DD-RSH-CAM gives interstitial gold in alpha-Al2O3 (remark: a lower state may be missing; spin-orbit coupling matters here, and is left out; the carriers may be the host's own; less sure for a partly filled d or f shell; an unsure finite-size correction; a charge may not be stable; the host's gap may be too wide; the guest may have taken a host atom's site; this method missed its lab check) a transition level above valence band (+5/+4) of 1.45 eV and a transition level below conduction band (+5/+4) of 8.53 eV.

PBEsol ΔSCF on r2SCAN+rVV10 geometries predicts that a Si atom (bonded to 3 Cl and Si) of intact adsorbed Si2Cl6 on clean MgO(100) surface (coverage 0.71 × 10¹⁴ cm⁻²) (remark: not checked against measurements; a bond of the surface opens) has a core-level Si 2p3/2 binding-energy shift (relative to Si bonded to 3 Cl and Si in gaseous Si2Cl6) of -2.03 eV.

r2SCAN-D4/SMD//B3LYP-D4 with no outer waters and a literature proton hydration energy predicts that the acid dissociation [Ni(H2PO4)(H2O)5]⁺ ⇌ [Ni(HPO4)(H2O)5] + H⁺ in water (ligand, in any protonation state: phosphate) (remark: the same calculation in ωB97M-V/SMD missed its lab check; the method's mean absolute error on like measurements is 4.0 log units) has a pKa at 25 °C of 3.9.

ωB97X-D3(BJ) predicts that gaseous Et2O (name: diethyl ether) has a shortest C-H bond length of 1.101 Å, a longest C-H bond length of 1.109 Å, a C-C bond length of 1.517 Å and a C-O bond length of 1.414 Å.